Computed values

With DD-r2SCANH, we obtain for orthorhombic perovskite ScAlO3 a smallest vertical gap relative to the band gap E_g, both from DD-r2SCANH of 0.17 eV.
With DD-r2SCANH with spin-orbit coupling, we obtain for the scandium iridium sulfide ScIrS3 in R-3, no. 148 a smallest vertical gap relative to the band gap E_g, both from DD-r2SCANH of 0.17 eV.
With DD-r2SCANH with spin-orbit coupling, we obtain for InGa2P3 in P3m1 a smallest vertical gap relative to the band gap E_g, both from DD-r2SCANH of 0.00 eV.
Calculations on delafossite CuInO2 with DD-r2SCANH with spin-orbit coupling yield a smallest vertical gap relative to the band gap E_g, both from DD-r2SCANH of 0.93 eV.
With DD-r2SCANH with spin-orbit coupling, we obtain for Cd3SeS2 in Fdd2, no. 43 a smallest vertical gap relative to the band gap E_g, both from DD-r2SCANH of 0.00 eV.
Calculations on Ba2InTaO6 in Fm-3m with DD-r2SCANH with spin-orbit coupling yield a smallest vertical gap relative to the band gap E_g, both from DD-r2SCANH of 0.00 eV.
With DD-r2SCANH with spin-orbit coupling, we obtain for InGeTaO6 in P42nm, no. 102 a smallest vertical gap relative to the band gap E_g, both from DD-r2SCANH of 0.00 eV.
With DD-r2SCANH with spin-orbit coupling, we obtain for 2H-WTe2 in P63/mmc, no. 194 a smallest vertical gap relative to the band gap E_g, both from DD-r2SCANH of 0.05 eV.
With DD-r2SCANH, we obtain for NiAs-type MgS a smallest vertical gap relative to the band gap E_g, both from DD-r2SCANH of 0.36 eV.
Calculations on Pb4TiGe3O12 in R3m, no. 160 with DD-r2SCANH with spin-orbit coupling yield a smallest vertical gap relative to the band gap E_g, both from DD-r2SCANH of 0.37 eV.
Calculations on MgZnO2 in Pmc21 with DD-r2SCANH with spin-orbit coupling yield a smallest vertical gap relative to the band gap E_g, both from DD-r2SCANH of 0.00 eV.
With DD-r2SCANH, we obtain for AlOF in Cmcm, no. 63 a smallest vertical gap relative to the band gap E_g, both from DD-r2SCANH of 0.00 eV.
Calculations on SrCN2 in Pnnm, no. 58 with DD-r2SCANH with spin-orbit coupling yield a smallest vertical gap relative to the band gap E_g, both from DD-r2SCANH of 0.70 eV.
With DD-r2SCANH with spin-orbit coupling, we obtain for the zinc beryllium selenide ZnBe3Se4 in P-43m, no. 215 a smallest vertical gap relative to the band gap E_g, both from DD-r2SCANH of 0.00 eV.
With DD-r2SCANH with spin-orbit coupling, we obtain for CsAlSe2 in C2/c a smallest vertical gap relative to the band gap E_g, both from DD-r2SCANH of 0.02 eV.
Calculations on the scandium sulfide Sc2S3 in Cmc21, no. 36 with DD-r2SCANH yield a smallest vertical gap relative to the band gap E_g, both from DD-r2SCANH of 0.65 eV.